Calculated properties

According to vdW-DF-cx, KCaBiI6 (space group P312) has a V/N of 45.1 Å³/atom.
At the r²SCAN level, cubic SrLi₈ (space group Fm3̄m) shows a total magnetic moment per atom of 0.00 μB per atom.
At the r²SCAN level, tetragonal MnRb₂Cl₅ (space group P4/mmm) shows a formation enthalpy of -1.86 eV per atom.
At the r2SCAN+rVV10 level, monoclinic LaTl₂NaF₆ (space group C2/c) shows a bulk modulus B of 33 GPa.